DFT results

B3LYP-D4/C-PCM with 12 explicit outer waters gives Ir(OH)$_{3}$(H$_{2}$O)$_{3}$⁺ (aq) (S = 1/2 state in an octahedral environment) a mean Ir–OH bond distance of 1.966 Å, an average Ir–O distance to the coordinated water molecules of 2.068 Å, a ⟨n$_{HB}$⟩ donated to outer-shell waters of 7.7 and an average number of solute–outer water hydrogen bonds with the solute as acceptor of 4.7. B3LYP-D4/C-PCM with 12 explicit outer waters predicts that the aqueous [Ir(OH)$_{6}$]³⁻ ion (octahedral, S = 0) has a mean Ir–OH bond distance of 2.083 Å, a ⟨n$_{HB}$⟩ donated to outer-shell waters of 5 and an average number of solute–outer water hydrogen bonds with the solute as acceptor of 12.